Calculated properties

crystal  space group  theory  result
monoclinic CuC₂H₃PO₃·H₂O  P2₁/c, monoclinic  r2SCAN+U+rVV10  shear modulus of elasticity 11 GPa; Young modulus 29 GPa
monoclinic Sn₃Se₃S  P2₁/m, monoclinic  HSE06  calculated electronic band gap 0.98 eV